crystal & space group & case & functional & remark & result \\
\hline
Ru2Al3 & I4/mmm & diffusion of interstitial S, rate-limiting transition state for 3D diffusion, S with 2 Al and 3 Ru neighbors & r2SCAN & - & vibrational energy ħω of S in the fixed host (lower of two modes across the path) 52 meV; vibrational energy ħω of S in the fixed host (higher of two modes across the path) 66 meV \\
HfSiO4 & I41/amd & F on O's site next to Y on Hf's site, charge -1, spin 1/2, about Cs symmetry, nucleus: Si with 3 O at 1.63 to 1.64 Å and 1 F at 1.95 Å, with the most spin & HSE06 & this charge is never the stable one; the isotropic part lacks core polarization & principal ²⁹Si hyperfine value (smallest in size) -587 MHz; principal ²⁹Si hyperfine value (middle in size) -589 MHz; principal ²⁹Si hyperfine value (largest in size) -707 MHz \\
freestanding graphene & - & one impact of a neutral 5 eV F atom, incident along the normal, aimed at a point 0.1 Å from the highest C atom, on a line that passes 0.10 Å from C at the top and 1.36 Å from C at the top, slab at 0 K, at the moment of the greatest force on the projectile & r²SCAN molecular dynamics & the total energy wasn't well conserved; one trajectory, not a mean & kinetic energy of the projectile 0.55 eV \\
CaMgSi2O6 (amorphous) & - & reaction Ca-O + NH3 → Ca-NH2 + H-O of one molecule with one Ca-O bond, single typical site, bond length 2.41 Å, first shell of target Ca: 7 O, of leaving O: 1 Si and 3 Ca, angles to the bond at O: 98°, 101°, 161° & r²SCAN+rVV10 & this method missed its lab check on reaction energies; a learned potential made the glass; other bonds change too; the search is unsure in glasses with a metal; the attacked bond doesn't fully break; includes a lasting rearrangement of the glass & reaction energy (from the free gas and the empty glass, negative if favourable) 1.31 eV \\